Computed values

Q: What does MACE-MPA-0+D3(BJ) (machine-learned potential) give for SbSeBr [P3m1]?
A: The compression modulus is 19 GPa.

Q: What does HSE06 give for the (10-10) surface of TaNiGa [P-62m] (5.4 Å film)?
A: The calculated energy band gap is 0.00 eV.